Computed values

We ran ωB97M-V//r2SCAN+rVV10 on tetrakis(dimethylamido)hafnium adsorbed on a full inhibitor layer of phenylphosphonic acid (bound by PhPO3H2 + OH* → PC6H5O3* + H* + H2O; 3.3 per nm²), less one molecule per cell, on amorphous HfO2 with 6.7 OH per nm² (1.19 nm² cell) (remark: not checked against measurements; one patch of a glass that a learned potential made) and found that its molecular ΔE_ads (negative for binding) is -1.17 eV.
We ran rev-vdW-DF2//r2SCAN+rVV10 on the reaction [C8H17O3P]H* + MoCl5 → [C8H17O3P]MoCl4* + HCl at a full inhibitor layer of octylphosphonic acid (bound by OctPO3H2 → PC8H18O3* + ½ H2; 5.0 per nm²), less one molecule per cell, on bare TiN(100) (1.78 nm² cell) (remark: not checked against measurements; an unconfirmed saddle) and found that its energy of the transition state with respect to the separated reactants is 0.54 eV.